Simulation summary

Compound; Symmetry; Case; Method; Remark; Result
TiSi2(111) surface reaction SiHCl3* → SiHCl2* + Cl* (C54 structure, Si-terminated slab, 13.2 at./nm² of preadsorbed F); -; 1.36 nm² cell; harmonic transition-state theory on optB88-vdW//rev-vdW-DF2; "the same calculation in rev-vdW-DF2 missed its lab check on clean surfaces' barriers; the surface itself rearranges; the layer rearranges into a lower form than its reference; counts from the reactant's rearranged layer; the search may have missed a lower arrangement of the layer; may include a further rebuilding of the surface; the layer is metastable; may be too fast, as any rise to the separated fragments isn't counted; further bonds break past the saddle"; "lg(k_fwd/s⁻¹) at 200 °C -15.5; lg(k_fwd/s⁻¹) at 300 °C -10.7; lg(k_fwd/s⁻¹) at 400 °C -7.3"
substitutional Zr at the Ti site 1.3 Å below the Al-terminated γ-TiAl(110) surface; -; indices of the four-atom cell; RPBE on rescaled rev-vdW-DF2 geometries; the same calculation in rev-vdW-DF2 missed its lab check on pure metals; "formation energy of substitutional Zr on the Ti site (referenced to the elemental solids) -0.01 eV; energy of the impurity at this site relative to the same kind of site 4.2 Å deep (negative means more stable here) -0.08 eV"
amorphous gallium zinc oxide with an atomic Ga:Zn ratio of 1:5; -; "O atom (bonded to 4 Zn; 1.84 Å from the defect) at interstitial H (charge +1; as a hydroxyl; nearest metals Zn at 2.4 Å, Zn at 2.4 Å, Zn at 2.5 Å, Zn at 2.5 Å and Zn at 2.7 Å)"; r2SCAN; "such values missed their lab check; a learned potential made the glass"; "¹⁷O quadrupolar coupling constant C_Q 2.51 MHz; η_Q 0.51"
wurtzite Zn0.67Mg0.33O doped with Al (12.5% of cation sites), charge-compensated by cation vacancies (6.25% of cation sites); -; stress-free, one quasi-random Zn23Mg16Al6O48 cell, lowest unconstrained path found for polarization reversal in 48 formula units; HSE06 on r2SCAN+rVV10 geometries; -; theoretical energy gap (at the transition state) 3.5 eV
incoming F atom adsorbed on Ru(0001) with 3.9 O per nm² already on the surface; -; 1.02 nm² cell; rev-vdW-DF2; this method missed its lab check on clean surfaces; "adsorption energy ΔE_ads (exothermic negative) -4.21 eV; adsorption energy difference from the bare surface (positive if weaker) 0.07 eV"
GaN; -; Na_Ga, charge +1, 3 unpaired electrons; r2SCAN; sensitive to a small gap between the defect's levels; "smallest eigenvalue of the on-site force-constant matrix of Na 5.0 eV/Å²; middle eigenvalue of the on-site force-constant matrix of Na 6.5 eV/Å²; largest eigenvalue of the on-site force-constant matrix of Na 6.6 eV/Å²"
TiAlN2; I41/amd; P migration by the interstitial mechanism, at rest P takes a site of N and pushes that atom out, in the fastest direction, within the (001) plane; r2SCAN+rVV10 + harmonic transition-state theory on rescaled r2SCAN geometries and vibrations; "not checked against measurements; the small cell strains the interstitial, raising its energy; the small cell strains the saddle, raising its energy; one saddle of the network is mostly a move of host atoms, with an assumed prefactor; most of the impurity would be trapped at vacancies, so a measured diffusivity would be lower"; "log₁₀ D (D in m²/s) at 100 °C -35.0; log₁₀ D (D in m²/s) at 400 °C -22.3; log₁₀ D (D in m²/s) at 800 °C -16.5; apparent activation energy of the diffusion coefficient at 400 °C 2.09 eV; log₁₀[D₀/(m² s⁻¹)] at 400 °C -6.6"
SiO2/Si3N4 stack; -; "N atom (bonded to 1 H at 1.01 Å and 2 Si at 1.70 Å; 3.1 Å from the defect's centre; 4.2 Å into the amorphous Si3N4 from the interface) at a Si dangling bond (backed by three N) with added Br (charge 0; 2.6 Å into the amorphous Si3N4 from the interface) in a stack"; r2SCAN ΔSCF on HSE06 geometries; "atoms' shifts narrowly missed their lab check; one small model of the interface"; defect-induced shift in the N 1s binding energy of the same atom -0.41 eV